- Cd₂GeSiP₄ (space group I-4, #82), Bi substitutional on Cd (site 2 of 2), 1 in 10: PBEsol calculated widest gap near the Fermi level 0.645 eV, calculated gap between filled and empty levels 0.000 eV
- Sr₂Rh₄ZnSn₃ (space group P-4m2, #115): HSE06 density of states within about 0.4 eV of the Fermi level 0.357 states/eV per atom
- theta-aluminium oxide, Fe substitutional on Al (4-fold site), 1 in 16: HSE06 calculated widest gap near the Fermi level 4.452 eV, calculated gap between filled and empty levels 4.452 eV, net spin moment of the cell 5 μB, largest spin moment on one atom 3.953 μB; vs lab value: undoped Al2O3 (θ, C2/m): band gap = 7.4 eV
- RbCrCl₃ (space group P-1, #2): WC (remark: not the ground state; doubtful) calculated widest gap near the Fermi level 0.372 eV
- Sr₆ZrO₈ (space group Fm-3m, #225): SevenNet-l3i5 (machine-learned potential) energy of formation -2.89 eV/atom
- CaBiO2I (space group Cmcm), (110) surface, 10.5 Å film: HSE12 electron affinity 1.82 eV
- tribarium silicate (space group I4/mcm, #140), Na substitutional on Ba (10-fold site), 1 in 12: r2SCAN+D3(BJ)-ATM net spin moment of the cell 1 μB, largest spin moment on one atom 0.248 μB
- La₂SnSe₅(100) surface (space group Pbam, #55), 8.1 Å film: r²SCAN surface energy 0.33 J/m2
- MoSi2-type Au₂Al: r2SCAN+SOC density of states within about 0.4 eV of the Fermi level 0.232 states/eV per atom
- Zn₃In₂Ge₃N₈ (space group Cmm2, #35), neutral Ge self-interstitial, 32-atom cell: EV93 density of states within about 0.4 eV of the Fermi level 0.129 states/eV per atom
- Rh₇In (space group Fm-3m, #225), Cd substitutional on In, 1 in 4: r²SCAN substitution energy 0.93 eV
- Cu₇BiO₁₂ (space group Im-3, #204), neutral antisite Bi on the Cu sublattice (6-fold site), 40-atom cell: r²SCAN density of states within about 0.4 eV of the Fermi level 0.331 states/eV per atom
- BaGa₂Si₂(110) surface (space group Cmcm, #63), 11.9 Å film: r²SCAN surface energy 0.88 J/m2
- rock salt magnesium selenide, Sn substitutional on Se, 1 in 27: r2SCAN+D3(BJ) (remark: doubtful: it includes the strain energy of another functional's geometry) substitution energy 5.24 eV
- CdCl2-type nickel dioxide, 2D sheet, 4 layers: HSE12 calculated smallest direct gap 3.323 eV
- AuCuInSn₃ (space group P3m1, #156), neutral Au vacancy (next to 1 Au, 1 Cu and 6 Sn), 36-atom cell: HSE06 density of states within about 0.4 eV of the Fermi level 0.339 states/eV per atom